DFT results

| Crystal | System | Method | Bi-Si distance (center to ligand) [Å] | Si-Bi-Si angle [degrees] |
|---|---|---|---|---|
| gaseous Bi(SiH3)3 | name: tris(silyl)bismuth | ωB97X-D3(BJ) | 2.598 | 86 |